{"compound": "eta-AuSn4", "space_group": "Ccce", "method": "MS-B86bl", "electronic density of states near the Fermi level (within about 0.2 eV) [states/eV per atom]": 0.431}
{"compound": "ordered In0.6Al0.4P", "space_group": "C2/m, #12", "system": "+1.2% biaxial strain in the (001) plane", "method": "DFT (LDA)", "electronic density of states near the Fermi level (within about 0.2 eV) [states/eV per atom]": 0.477}
{"compound": "tungsten telluride (WTe2)", "space_group": "Cmce, #64", "system": "on the lattice of MnTe2", "method": "rev-vdW-DF2", "electronic density of states near the Fermi level (within about 0.2 eV) [states/eV per atom]": 0.368}
{"compound": "NiCuAl", "space_group": "Imma", "method": "HSE12s", "electronic density of states near the Fermi level (within about 0.2 eV) [states/eV per atom]": 0.344}
{"compound": "BaYFeNiO5", "space_group": "P4mm", "method": "DFT-PBEsol", "remark": "doubtful", "electronic density of states near the Fermi level (within about 0.2 eV) [states/eV per atom]": 0.496, "spin polarization near the Fermi level [%]": -31.97, "maximum local spin moment [μB]": 3.115}
{"compound": "rubidium silver ruthenium fluoride (Rb2AgRuF6)", "space_group": "Fm-3m, #225", "method": "revTPSS", "electronic density of states near the Fermi level (within about 0.2 eV) [states/eV per atom]": 0.832, "spin polarization near the Fermi level [%]": -100, "maximum local spin moment [μB]": 0.819}
{"compound": "Ni-Zn-Sn compound Ni3Zn2Sn", "space_group": "P-3m1, #164", "method": "MGGAC", "electronic density of states near the Fermi level (within about 0.2 eV) [states/eV per atom]": 0.472}
{"compound": "purple plague (AuAl2)", "space_group": "Fm-3m", "system": "+1.5% shear strain between [001] and [110]", "method": "DFT (r2SCAN)", "electronic density of states near the Fermi level (within about 0.2 eV) [states/eV per atom]": 0.294, "average band velocity magnitude at EF [10⁵ m/s]": 11.15, "strain-induced change in total energy [meV atom⁻¹]": 0.512, "shearing stress (τ) [GPa]": 0.698}
{"compound": "NbMnGa", "space_group": "P63/mmc", "method": "hybrid DFT (HSE06)", "electronic density of states near the Fermi level (within about 0.2 eV) [states/eV per atom]": 0.408, "maximum local spin moment [μB]": 3.726}
{"compound": "chromium germanide (Cr7Ge)", "space_group": "Pm-3, #200", "method": "AM05", "electronic density of states near the Fermi level (within about 0.2 eV) [states/eV per atom]": 0.919}
{"compound": "BaCuAsF", "space_group": "P4/nmm", "method": "DFT-PBEsol", "electronic density of states near the Fermi level (within about 0.2 eV) [states/eV per atom]": 0.342, "isotropic shear modulus μ (Hill approximation) [GPa]": 30.70, "polycrystalline Young's modulus (Hill) [GPa]": 79.34, "elastic stiffness c11 [GPa]": 124.1, "elastic stiffness c12 [GPa]": 27.96, "elastic stiffness c13 [GPa]": 48.68}
{"compound": "yttrium cobalt germanide (YCoGe)", "space_group": "P63/mmc, #194", "method": "PBEsol+SOC", "electronic density of states near the Fermi level (within about 0.2 eV) [states/eV per atom]": 0.898}
{"compound": "Mg4IrAuIn2", "space_group": "P-6m2", "method": "vdW-DF3-opt1", "electronic density of states near the Fermi level (within about 0.2 eV) [states/eV per atom]": 0.368}
{"compound": "Ru-Co-Ag-Al compound RuCoAg2Al6", "space_group": "P3m1, #156", "system": "-2.4% biaxial strain in the (10-10) plane", "method": "DFT (LDA)", "electronic density of states near the Fermi level (within about 0.2 eV) [states/eV per atom]": 0.350}
{"compound": "MnGaB", "space_group": "Cmmm", "method": "r2SCAN+rVV10", "electronic density of states near the Fermi level (within about 0.2 eV) [states/eV per atom]": 0.365}
{"compound": "ordered Ga2Se2Te0.5S0.5", "space_group": "C2/m, #12", "system": "on the lattice of Sb4Se4TeS", "method": "r2SCAN+rVV10", "electronic density of states near the Fermi level (within about 0.2 eV) [states/eV per atom]": 0.294}
{"compound": "Ni3Sn", "space_group": "P63/mmc", "system": "at 4 GPa", "method": "DFT (r2SCAN)", "electronic density of states near the Fermi level (within about 0.2 eV) [states/eV per atom]": 0.549}
{"compound": "ruthenium palladium silicide (RuPdSi4)", "space_group": "R-3m, #166", "method": "optB88-vdW", "electronic density of states near the Fermi level (within about 0.2 eV) [states/eV per atom]": 0.360}
{"compound": "tungsten palladium nickel germanide (WPd2NiGe2)", "space_group": "P-4m2, #115", "method": "DFT (LDA)", "electronic density of states near the Fermi level (within about 0.2 eV) [states/eV per atom]": 0.990}
{"compound": "Hf-Mo-Ru compound Hf5MoRu4", "space_group": "P4/mmm, #123", "method": "hybrid DFT (HSE06)", "electronic density of states near the Fermi level (within about 0.2 eV) [states/eV per atom]": 0.358}
{"compound": "Al2B2P3As", "space_group": "P3m1, #156", "method": "DFT-PBEsol", "remark": "doubtful", "electronic density of states near the Fermi level (within about 0.2 eV) [states/eV per atom]": 0.085}
{"compound": "LaLuN2", "space_group": "P4/mmm", "method": "r2SCAN-L", "electronic density of states near the Fermi level (within about 0.2 eV) [states/eV per atom]": 0.049}
{"compound": "Ti-Fe-Co-In compound TiFeCoIn", "space_group": "F-43m, #216", "method": "DFT (r2SCAN)", "electronic density of states near the Fermi level (within about 0.2 eV) [states/eV per atom]": 0.246, "average band velocity magnitude at EF [10⁵ m/s]": 1.831, "isotropic shear modulus μ (Hill approximation) [GPa]": 105.0, "polycrystalline Young's modulus (Hill) [GPa]": 265.3, "elastic stiffness c11 [GPa]": 316.9, "elastic stiffness c12 [GPa]": 121.5}
{"compound": "Ca-In-Pb compound CaInPb", "space_group": "P63/mmc, #194", "system": "at 2 GPa", "method": "OFR2", "electronic density of states near the Fermi level (within about 0.2 eV) [states/eV per atom]": 0.434}